## monoclinic TlTiSe$_2$ (C2/c, No. 15)
HSE06 results
largest local spin magnetic moment μ$_{spin}$: 0.895 Bohr magnetons

## tetragonal Hg$_4$ZnSeTe$_4$ (I$\bar{4}$m2, No. 119), (001) plane strained biaxially by +2%
SOGGA results
V/N: 32 Å^3/atom

## Cs2HfClBr5 (I4mm)
r²SCAN+rVV10 results
V/N: 34 Å^3/atom

## orthorhombic PbCd$_2$SnTe$_4$ (Pmmm, No. 47)
r²SCAN results
V/N: 31 Å^3/atom

## trigonal Mg$_4$Zn$_4$Se$_7$Te (P3m1, No. 156)
MS-PBEl results
computed VBM–CBM gap: 1.1 eV

## half-Heusler VCoGe
PBEsol results
V/N: 13 Å^3/atom

## YMnTiSn2 (I-4m2)
MACE-MPA-0 (machine-learned potential) results
lowest zone-center optical phonon frequency (negative if imaginary): 66.17 cm^-1

## cubic UCo$_4$Ga (F$\bar{4}$3m, No. 216)
PBEsol results
formation energy: -0.2 eV per atom

## triclinic ZnInGaSe$_3$Te (P1, No. 1), +2.4% strain along [100], no Poisson relaxation
PET-OMAD-S (machine-learned potential) results
strain energy per atom: 2.302 meV atom⁻¹
applied uniaxial stress (σ > 0 for tension): 1.139 GPa

## monoclinic BaAs$_2$O$_6$ (C2/c, No. 15), uniaxial [001] strain of -0.75%
HSE06 results
computed minimum direct energy gap: 5.057 eV
strain energy per atom: 0.412 meV atom⁻¹
applied uniaxial stress (σ > 0 for tension): -1.105 GPa

## orthorhombic Pb$_4$CdTe$_5$ (Immm, No. 71)
PET-OMat-S (machine-learned potential) results
bulk modulus K: 39 GPa

## triclinic SrCaTi$_4$O$_{10}$ (P1, No. 1)
PET-MAD-S 1.6 (machine-learned potential) results
V/N: 13 Å^3/atom

## orthorhombic IrAsTe (Pca2$_1$, No. 29), uniaxial [010] strain of -1.5%
r²SCAN results
V/N: 20 Å^3/atom

## monoclinic YAlCl$_6$ (C2, No. 5), +2% biaxial strain in (001), no Poisson relaxation
HSE06+D3 results
mean distance to the closest neighbouring atom: 2.378 angstrom
smallest first-neighbour distance of chlorine: 2.331 angstrom
maximum first-shell Cl–neighbour separation r$_{max}$: 2.659 angstrom

## orthorhombic InAl$_2$Sb$_3$ (Imm2, No. 44)
r²SCAN results
unit-cell parameter a: 4.453 angstrom
b-axis length: 13.36 angstrom
lattice parameter c: 6.307 angstrom
ρ: 4.727 g cm⁻³
mean distance to the closest neighbouring atom: 2.697 angstrom

## orthorhombic Ti$_2$I$_5$Br (Amm2, No. 38), (001) plane strained biaxially by +2%
rMS-RPBEl results
computed minimum direct energy gap: 0.535 eV

## monoclinic SbAlPAs (Cm, No. 8)
PBEsol results
optical reflectance for 589 nm light: 55.57 %
refractive index at 589 nm: 3.869
extinction coefficient at 589 nm: 3.336
refractive index at 193 nm: 1.008
extinction coefficient at 193 nm: 2.362

## monoclinic LuBiO$_4$ (P2$_1$/c, No. 14)
HSE06 results
unit-cell parameter a: 7.703 angstrom
b-axis length: 5.377 angstrom
lattice parameter c: 7.662 angstrom
ρ: 9.449 g cm⁻³
mean distance to the closest neighbouring atom: 2.085 angstrom
cell angle beta (conventional cell): 97.19 degrees

## YCd2Ga2 (I4/mmm)
r²SCAN results
D(E) averaged from about 0.2 eV below to about 0.2 eV above E$_F$: 0.217 states/eV per atom

## tetragonal Ti$_2$Ag (I4/mmm, No. 139), uniaxial [001] strain of -1.5%
MACE-MPA-0 (machine-learned potential) results
strain energy per atom: 0.998 meV atom⁻¹
applied uniaxial stress (σ > 0 for tension): -1.223 GPa

## tetragonal Mg$_4$ScAg$_5$ (P4/mmm, No. 123)
PET-OMat-S (machine-learned potential) results
lowest zone-center optical phonon frequency (negative if imaginary): 47.39 cm^-1

## monoclinic MgVSe$_2$ (C2/m, No. 12)
HSE06 results
largest local spin magnetic moment μ$_{spin}$: 2.640 Bohr magnetons

## tetragonal Fr$_2$CuCl$_5$ (P4/mmm, No. 123)
PBEsol results
V/N: 32 Å^3/atom

## orthorhombic BaCa$_3$S$_4$ (Cmmm, No. 65), P$\bar{1}$ atomic arrangement
PBEsol results
configurational energy (Cmmm ordering taken as zero): 0.001 meV atom⁻¹

## monoclinic CaHfSiO$_5$ (C2/c, No. 15)
PBEsol results
V/N: 13 Å^3/atom

## monoclinic Sn$_3$Si$_3$N$_8$ (C2, No. 5), uniaxial [001] strain of +1%
HSE06 results
m$_e$*: 0.29 m₀

## tetragonal GdZrSb (I4/mmm, No. 139)
PET-OMat-S (machine-learned potential) results
V/N: 26 Å^3/atom

## cubic BaCaTaNbO$_6$ (F$\bar{4}$3m, No. 216), uniaxial [001] strain of +2%
HSE06 results
V/N: 13 Å^3/atom

## HfZrSi4C6 (Cm), +2% biaxial strain in the (001) plane, other dimensions held
HSE06 results
computed VBM–CBM gap: 1.3 eV

## tetragonal Cs$_3$NbO$_8$ (I$\bar{4}$2m, No. 121), in the Rb$_3$NbO$_8$ lattice
HSE06 results
stiffness matrix element C33: 56.83 GPa
stiffness matrix element C44: 8.97 GPa
Poisson's ratio (Hill): 0.368
longitudinal acoustic velocity (polycrystalline average): 3.792 km/s
transverse wave speed c$_T$ in a polycrystalline solid: 1.734 km/s
Debye temperature derived from elastic moduli: 225.1 K

## trigonal NbGeC$_2$ (P3m1, No. 156), (0001) plane strained biaxially by +2%
r²SCAN results
V/N: 14 Å^3/atom

## hexagonal CHCl$_3$ (P6$_3$, No. 173), at 3 gigapascals
LDA results
computed VBM–CBM gap: 4.8 eV